Simulation summary

Crystal & Case & Theory & Remark & Transition level above valence band of 4H-SiC (-1/-2) [eV] \\
\hline
N on C's site with added H near the interface of nitrided SiO2 on the polar faces of 4H-SiC & 1.4 Å from interface 1 into the 4H-SiC, Si-face (0001) 4H-SiC in contact with nitrided SiO₂ & TASK & one site in one model; one charge is only metastable; the same calculation in HSE06 missed its lab check & 3.44 \\